Calculated properties

We ran rev-vdW-DF2 on an ordered monolayer of the phosphonic acid C7H9O3P (R-PO(OH)2 → RPO3H* + H*, R = benzyl, H* on a surface anion) on adsorbate-free AlN(10-10) (molecular coverage 2.59 nm⁻², 2 per periodic cell) (remark: protons moved, so the layer isn't quite the equation's product) and found that its average number of bonds anchoring the adsorbate to the surface is 2 per molecule and its mean O_ads–Al_surf bond length is 1.78 Å.
We ran rev-vdW-DF2 on an ordered monolayer of the phosphonic acid C12H11O3P (R-PO(OH)2 → RPO3H* + ½ H2, R = biphenyl-4-yl) on bare Ag(111) (4.63 molecules per nm², 2 per cell) and found that its average number of bonds anchoring the adsorbate to the surface is 3 per molecule and its mean O_ads–Ag_surf bond length is 2.33 Å.
We ran rev-vdW-DF2 on an ordered monolayer of the carboxylic acid C8H8O2 (R-COOH → RCOO* + ½ H2, R = benzyl) on pristine Pt(111) (molecular coverage 5 nm⁻², 2 per periodic cell) and found that its average number of bonds anchoring the adsorbate to the surface is 2 per molecule and its mean O_ads–Pt_surf bond length is 2.12 Å.